DFT results

With r2SCAN+rVV10, we obtain for double perovskite Sr₂AlNbO₆ a theoretical widest DOS gap near the Fermi level E_F of 3.499 eV and a theoretical energy gap between occupied and unoccupied states of 3.499 eV. With DD-r2SCANH, we obtain for HfZrN2O (I4mm) a theoretical widest DOS gap near the Fermi level E_F of 3.485 eV and a theoretical energy gap between occupied and unoccupied states of 3.485 eV. With HSE, we obtain for Fr₂AsCl₅ (No. 107) a theoretical widest DOS gap near the Fermi level E_F of 4.232 eV and a theoretical energy gap between occupied and unoccupied states of 4.232 eV. With HSE, we obtain for an arsenic substitutional on tellurium (site 2 of 2) in ordered BaSe₀.₂₅Te₀.₇₅ (No. 47) (1 out of 12) a theoretical widest DOS gap near the Fermi level E_F of 1.080 eV, a theoretical energy gap between occupied and unoccupied states of 0.910 eV, a net magnetic moment of the simulation cell (spin only) of 1 μ_B and a maximum site-projected spin moment of 0.681 μ_B.